Calculated properties

An iridium substitutional on cobalt in La-Co compound LaCo (P63/mmc, no. 194) (1 in 16) was studied in DFT (r2SCAN), where its electronic density of states near the Fermi level (within about 0.4 eV) equals 0.598 states/eV per atom, its spin polarization around the Fermi energy equals 11.28 % and its maximum site-projected spin moment equals 1.147 Bohr magnetons.
BST50 (BaSrTi2O6) (Fm-3m, no. 225) was studied in rigid-ion Morse (force field) (remark: doubtful: the cell and its end members may not have kept one structure), where its excess enthalpy over a mechanical mixture of Pm-3m SrTiO3 and Pm-3m BaTiO3 equals 5.880 meV per atom.